Computed values

With optB88-vdW//r2SCAN+rVV10, we obtain for the reaction O-H* + Hf(NMe2)4 → O-Hf(NMe2)3* + HNMe2 (Hf(NMe2)4 = tetrakis(dimethylamido)hafnium) at a full inhibitor layer of butyl(dimethylamino)dimethylsilane (bound by SiMe2(nBu)(NMe2) + H* → SiC6H15* + C2H7N; 2.1 per nm²), less one molecule per cell, on amorphous SiO2 with 4.1 OH per 100 Å² of surface (A = 1.45 nm² per cell) (remark: not checked against measurements; from a constrained structure, not a true saddle; one patch of a glass that a learned potential made; the slab has a lower form) an energy of the transition state with respect to the separated reactants of -1.33 eV and an activation barrier from the adsorbed state of 0.11 eV.
With r2SCAN+rVV10//rev-vdW-DF2, we obtain for CH3N(C)CH2CHNC* dissociation into CH3N(C)CH2CH* and CN* on the Al/Co-terminated CoAl(110) surface (remark: not checked against measurements; the energy of spin polarization is rev-vdW-DF2's; the program warned about an electronic state; the slab's lower magnetic state isn't used) an energy of reaction with all species adsorbed separately of -0.53 eV.